Computed values

an adlayer of WCp on Si-terminated tetragonal WSi2(112), 1.66 nm² cell | optB88-vdW//rev-vdW-DF2 (remark: not checked against measurements; the surface itself rearranges; at best metastable in rev-vdW-DF2; a forced packing, past saturation) | average formation energy per adsorbed species at 5.4 per square nanometre, referred to solid tungsten and the gases CH4 and H2 6.71 eV
a-Si2N2O surface with 1.7 NH2 nm⁻², 3.4 OH nm⁻² and 3.4 NH nm⁻², (cyclopentadienyl)tris(dimethylamido)hafnium adsorbed, 1.18 nm² slab cell, gas phase at 10 Pa | transition-state theory on HSE06-D3(BJ)//r2SCAN+rVV10 (remark: not checked against measurements; one patch of a glass that a learned potential made; the slab has a lower form) | base-10 logarithm of the equilibrium fractional coverage of the intact adsorbate at 250 °C, without reactions -6.1
reaction Cu(acac)2* → Cu(CH3C(O)CHC(CH2)O)(acac)* + H* on Al-terminated θ-CuAl2(001) precovered with 15.9 Al per nm², 1.83 nm² cell, acac: acetylacetonate | harmonic transition-state theory on optB88-vdW//rev-vdW-DF2 (remark: the same calculation in rev-vdW-DF2 missed its lab check on clean surfaces' barriers; a bond is so stretched that an adsorbate may be little more than its pieces; an adsorbed state may be short-lived; it may split as it lands; may be too fast, as any rise to the separated fragments isn't counted) | log10 k_fwd (s⁻¹) at 200 °C 0.2 | log10 k_fwd (s⁻¹) at 300 °C 2.2 | log10 k_fwd (s⁻¹) at 400 °C 3.7
layer of NO adsorbates on the mixed Sc–Si termination of ScSi(010) (axis convention c < a < b), slab area 1.16 × 10⁻¹⁴ cm² per cell | r2SCAN+rVV10//rev-vdW-DF2 (remark: not checked against measurements; at best metastable in rev-vdW-DF2) | adsorption energy per adsorbate averaged over the adlayer, 0.9 per square nanometre, negative if bound -3.49 eV
the aqueous cleavage of the B-O bond of [B(OH)F2-OSiH3]⁻ (a cluster model of borosilicate glass) by HF2⁻, 3 further explicit waters, etchant at 1 mol/L, dissociative path | PBE0-D3(BJ)/SMD//B3LYP-D4 (remark: this method missed its lab check; continuum solvation is poor at so high a charge; rough, as its top isn't a saddle) | free energy of activation ΔG_act (25 °C, max. rise from reactants or any prior minimum) 87.4 kJ/mol | log10 of the Eyring rate constant per bond (s⁻¹) at 25 °C and 1 M etchant -2.5
non-crystalline In–Ga–Zn oxide with [In]:[Ga]:[Zn] = 1:1:2, Ga atom (neighbours O at 1.82, 1.82, 1.87 and 1.88 Å; nearest metal Zn at 3.04 Å; 3.81 Å from the defect) at an O vacancy (charge +1; the missing O was bonded to 1 In, 1 Ga and 2 Zn; nearest metals In at 1.6 Å, Zn at 2.3 Å, Zn at 2.5 Å, Ga at 2.7 Å and Zn at 3.5 Å) | LAK on r2SCAN geometries (remark: not checked against measurements; a learned potential made the glass; the isotropic part lacks core polarization; this form is never the stable one in HSE06) | isotropic average Tr(A)/3 of the ⁶⁹Ga hyperfine tensor -29.0 MHz | principal ⁶⁹Ga hyperfine coupling constant of smallest magnitude -28.4 MHz | intermediate-magnitude ⁶⁹Ga A-tensor principal component -28.9 MHz | ⁶⁹Ga hyperfine principal value (largest in magnitude) -29.7 MHz
gas-phase reaction Se(vinyl)Cl → SeCl + vinyl | ωB97M-V//PBE0-D3(BJ) (remark: not checked against measurements) | enthalpy of bond dissociation at 298 K 295.6 kJ/mol | reaction Gibbs energy, Δ_rG, at T = 298 K and p = 1 bar 248 kJ/mol | reaction Gibbs energy, Δ_rG, at T = 500 K and p = 1 bar 215 kJ/mol | reaction Gibbs energy, Δ_rG, at T = 700 K and p = 1 bar 182 kJ/mol
polar o-phase (Pca21) HfO2 (001) film with 4 layers of metal ions and vacuum on both sides, polar along c, F⁻ addition (positive face) paired with O-to-F exchange (negative face), 1 of each per cell, in-plane area 26 Å² | r2SCAN+rVV10 (remark: not checked against measurements) | polar displacement at the film centre normalised to bulk, projected on the bulk polarisation direction 112 % | in-plane cation–anion polar displacement magnitude δ_∥ at the film center 0.032 Å | relative cation–anion displacement at the centre of the film (positive for cations shifted towards the positive surface) 0.323 Å
clean Mo(110) surface, reaction MoCp2H2 → MoH(C5H5)2* + H* (MoCp2H2 = bis(cyclopentadienyl)dihydridomolybdenum) at a full inhibitor layer of aniline (bound by aniline → C6H6N* + ½ H2; 2.6 per nm²), 1.54 nm² slab cell, gas phase at 10 Pa | transition-state theory on optB88-vdW//r2SCAN+rVV10 (remark: not checked against measurements; a spectator ligand has slipped on or left its metal; from a constrained structure, not a true saddle; the inhibitors move aside, over an unknown barrier; with estimated vibrations) | log10 of the rate constant from the adsorbed state in s⁻¹ at 250 °C -17.8
Si36N22C28H54 model of a-SiCN:H at 39 at% H, reaction Si-CH3 + H2S → Si-SH + CH4 of one molecule with one Si-CH3 bond, at one 1.85 Å bond picked as typical, with the attacked Si bonded to 1 H, 2 N and 1 C, and the leaving C to 3 H and 1 Si at angles of 110°, 111° and 111° to the bond, with the molecule beside it, before it reacts | r2SCAN+rVV10 (remark: the glass is a bond-switching model) | Si···C separation of the attacked centre and the leaving atom 1.85 Å | r(Si_attacked–S_molecule) 4.38 Å | distance between the attacking molecule's sulfur and the transferring hydrogen 1.35 Å | d(C_leaving–H_transferred) 3.38 Å
reduced-density amorphous InGaZnO4 (ρ = 4.75 g cm⁻³), Zn atom (bonded to 4 O; 3.51 Å from the defect) at interstitial H (charge -1; as H on metal; nearest metals Ga at 1.6 Å, Ga at 3.3 Å, Zn at 3.5 Å, Zn at 3.5 Å and Ga at 3.6 Å) | LAK on r2SCAN geometries (remark: such values missed their lab check; a learned potential made the glass; usually not the lowest form at this charge; includes a lasting rearrangement of the glass) | ⁶⁷Zn quadrupolar coupling constant C_Q 18.3 MHz
rearranged form of amorphous SiO2 with F, one impact of a neutral 50 eV Ar atom, incident along the normal, aimed at a point 0.1 Å from the middle of the widest gap between the top atoms, on a line that passes 1.84 Å from F 0.5 Å below the top and 1.56 Å from O 1.2 Å below the top, slab at 0 K | r2SCAN molecular dynamics (remark: not checked against measurements; a longer run might end differently; one trajectory, not a mean; a learned potential made the glass) | relaxed depth of the Ar that stays (below the host's highest atom, negative above it) 5.8 Å | distance from the Ar that stays to the nearest O atom (after relaxing) 2.45 Å | number of the slab's bonds left broken (between the atoms that remain, after relaxing) 0.00
nitrogen–cobalt neutral-atom pair in isolation, lowest-lying state found, unrestricted orbitals | scalar-relativistic r2SCAN (remark: spin-contaminated, so the true ground state's may differ) | number of excess majority-spin electrons at a distance of 0.45 Å 2
bare W(110) surface, ordered monolayer of the sulfonic acid C6H6O3S (R-SO3H → RSO3* + ½ H2, R = phenyl), molecules packed at 3.54 per nm², 1 to a cell | rev-vdW-DF2 (remark: not checked against measurements) | ΔE_rxn per molecule (vs uncoated surface + gas, negative if favourable) -2.65 eV | area-normalised energy of reaction between the uncoated substrate and the vapour (negative when exothermic) -9.4 eV/nm² | bare-substrate work function 5.09 eV
orthorhombic Rh2Si (space group #62), (001) surface plane, outer planes as cut: Rh/Rh/Si/Rh at depths of 0.0/0.8/1.5/1.7 Å, axes: 5.5 × 3.9 × 7.4 Å | optB88-vdW//rev-vdW-DF2 (remark: not checked against measurements) | work function Φ 4.99 eV
monoclinic HfZrO4 (space group #7), Ga atom occupying a Hf lattice site, polar orthorhombic phase, Hf and Zr in alternate (001) planes, charge -2, spin 1/2, about C1 symmetry, nucleus: Ga with 3 O at 1.96 to 2.12 Å, part of the defect and with the most spin | r2SCAN on HSE06 geometries (remark: this charge is never the stable one; the isotropic part lacks core polarization; in a test radical the isotropic part was over 25% off the all-electron value) | gallium-69 contact hyperfine constant 7417 MHz | b(⁶⁹Ga) (axial hf term, A∥ = a + 2b) 39.7 MHz